Simulation summary

* 2H-niobium disulfide, two-dimensional structure, layer count 1: PBE+D3(BJ) cleavage energy 0.52 J/m2